- monoclinic Cu5O13P3 (P21/m, #11): HSE06 sizes of the largest moments within atomic spheres (Cu) 0.78 μB
- monoclinic F2GeO (P21, #4): r2SCAN+rVV10 bulk over shear modulus 1.23, longitudinal sound speed 3.01 km/s, transverse sound speed 1.88 km/s, mean sound speed 2.07 km/s, Debye temperature 260 K, minimum lattice thermal conductivity 0.67 W/(m K)
- hexagonal CuHfZn (P-62m, #189): r2SCAN nearest neighbours (Cu–Zn) 2.48 Å, nearest neighbours (Hf–Cu) 2.71 Å
- LaIrZnAl (R3m): r2SCAN width of hyperbolic range 0.00 eV, mean interband ε2 from 800 to 2500 nm 39
- monoclinic scandium sesquiselenide (P21/m, #11): r2SCAN+rVV10 bulk over shear modulus 1.73, longitudinal sound speed 4.37 km/s, transverse sound speed 2.50 km/s, mean sound speed 2.77 km/s, Debye temperature 285 K, minimum lattice thermal conductivity 0.62 W/(m K)
- orthorhombic Co3ErP2 (Pmmn, #59): r2SCAN electrons per atom (filled shells, Er 5d) 2.4, electrons per atom (filled shells, Co 3d) 7.9, band centre from the Fermi level (filled shells, Co 3d) -2.19 eV, electrons per atom (filled shells, P 3p) 3.7, band centre from the Fermi level (filled shells, P 3p) -5.20 eV
- LuAlO3 (R-3c): r2SCAN electron mass (in the ab plane) 0.55 m_e, electron mass (along c) 0.33 m_e
- Tl2CrTi2S6 (P-1): r2SCAN field gradient Vzz (Tl) -11.9 ×10²¹ V/m², field gradient's asymmetry (Tl) 0.31, field gradient Vzz (Cr) 1.78 ×10²¹ V/m², field gradient's asymmetry (Cr) 0.22, quadrupole coupling size (Cr) 6.45 MHz, highest NQR line (Cr) 3.25 MHz
- CH3LiO3 (Pna21): r2SCAN+rVV10 electron effective mass 3.50 m_e
- monoclinic C10H16BrCuN4S2 (C2/c, #15): r2SCAN+rVV10 mean Bader charge (N) -1.32 e, mean Bader charge (H) 0.09 e, mean Bader charge (Cu) 0.46 e, mean Bader charge (C) 0.43 e, mean Bader charge (S) -0.13 e, mean Bader charge (Br) -0.68 e
- monoclinic AsCd2I3Zn (Pm, #6): r2SCAN+rVV10 quadrupole coupling size (As) 20.4 MHz, highest NQR line (As) 10.7 MHz
- PtHI (Ama2): r2SCAN+rVV10 mean Bader basin volume (Pt) 22.5 Å³, mean Bader basin volume (H) 4.6 Å³, mean Bader basin volume (I) 36.9 Å³
- Li2GaAlSe4 (I-4): r2SCAN distance to the next valence band 0.13 eV
- trigonal Cl6FeMnTl (P312, #149): r2SCAN+U+rVV10 sizes of spin moments (with spin-orbit coupling, Mn) 4.47 μB, sizes of spin moments (with spin-orbit coupling, Fe) 4.06 μB
- monoclinic Mn8Nb3Sc (Cm, #8): r2SCAN formation energy -0.07 eV/atom
- Pt3AgB (C2/m): r2SCAN formation energy -0.26 eV/atom